SevenNet-0 (machine-learned potential) gives AgCuGa (P-6m2) a Voigt–Reuss–Hill shear modulus of 12.43 GPa, a Young's modulus (Voigt–Reuss–Hill average) of 35.66 GPa, a C11 of 131.6 GPa, a C12 of 100.4 GPa, a C13 of 73.76 GPa and a C33 of 91.93 GPa.
HISS+SOC gives trigonal radium cadmium antimonide RaCd2Sb2 (P-3m1) a volume of 33.6 A^3/atom.